Within PBEsol, B substituting for Al in B2 CoAl (space group Pm-3m) (3.12% B) (remark: doubtful: the k-mesh, or the interpolation on it, may be too coarse) is found to have a density of states within about 0.4 eV of the Fermi energy of 0.488 states/eV per atom.

Within TM, Hf₆MnSn₂ (space group P6̄2m) is found to have a density of states within about 0.4 eV of the Fermi energy of 0.872 states/eV per atom.

Within r²SCAN, a phosphorus dopant on a germanium site (site 1 of 2) in Si₄CGe₃ (space group P4̄m2) (1-in-12 replacement) is found to have a density of states within about 0.4 eV of the Fermi energy of 0.134 states/eV per atom.

A neutral Li-on-Pb antisite in β-LiPb (space group Pm-3m) (32-atom cell) was studied in r²SCAN, where its density of states within about 0.4 eV of the Fermi energy equals 0.334 states/eV per atom.

Au substituting for Cu (site 5 of 5) in NiCu8Al3 (space group C2) (1 in 32) was studied in HSE06, where its density of states within about 0.4 eV of the Fermi energy equals 0.269 states/eV per atom.

Within LDA, Ti3Ga (space group Pm-3n) is found to have a density of states within about 0.4 eV of the Fermi energy of 1.326 states/eV per atom.

Within SG4, a silicon dopant on an indium site in La₄InGa₂ (space group R3̄m) (1-in-4 replacement) is found to have a density of states within about 0.4 eV of the Fermi energy of 0.990 states/eV per atom.

A niobium dopant on a molybdenum site in SFMO (space group I4/m) (1-in-4 replacement) was studied in r²SCAN+rVV10, where its density of states within about 0.4 eV of the Fermi energy equals 0.159 states/eV per atom, its spin polarization around the Fermi energy equals -99.05 %, its net μ_spin per cell equals 17 μB and its largest local magnetic moment (spin contribution) equals 3.887 μB.

A chlorine dopant on an oxygen site (3-fold site) in fergusonite-type europium orthotantalate (1-in-16 replacement) was studied in PBEsol, where its density of states within about 0.4 eV of the Fermi energy equals 1.194 states/eV per atom, its spin polarization around the Fermi energy equals 100 %, its net μ_spin per cell equals 25 μB and its largest local magnetic moment (spin contribution) equals 6.189 μB.

Sn₃Bi₆SbAs₂ (space group C2/m) was studied in PBEsol, where its density of states within about 0.4 eV of the Fermi energy equals 0.539 states/eV per atom.

Within r²SCAN, Ti6P2O (space group C2/m) is found to have a density of states within about 0.4 eV of the Fermi energy of 0.618 states/eV per atom.

Within BEEF-vdW, Pt substituting for Ir (site 2 of 3) in La2Ir4NiGe3 (space group P-4m2) (1 in 12) is found to have a density of states within about 0.4 eV of the Fermi energy of 0.670 states/eV per atom.

A neutral V vacancy in ScV4Al8 (space group I4/mmm) (26-atom cell) was studied in r²SCAN, where its density of states within about 0.4 eV of the Fermi energy equals 0.687 states/eV per atom.

A neutral boron vacancy defect in SrRh₂B₂N (space group I4/mmm) (calculated in a cell of 30 atoms) was studied in HSE06, where its density of states within about 0.4 eV of the Fermi energy equals 0.286 states/eV per atom.

A neutral palladium vacancy defect in PtPdSi (space group Pnma) (calculated in a cell of 24 atoms) was studied in r²SCAN, where its density of states within about 0.4 eV of the Fermi energy equals 0.213 states/eV per atom.

A magnesium dopant on a scandium site in NaCl-type scandium monosulfide (1-in-16 replacement) was studied in PBEsol, where its density of states within about 0.4 eV of the Fermi energy equals 0.476 states/eV per atom.